Calculated properties

[hybrid DFT (HSE06)] rutile GeO₂, Cr atom occupying a Ge lattice site, charge +1, spin 1/2, about D2h symmetry, nucleus: Cr with 6 O at 1.84 to 1.88 Å, part of the defect and with the most spin (remark: not checked against measurements): eQV_zz/h at the ⁵³Cr nucleus = -39.7 MHz, ηQ = 0.26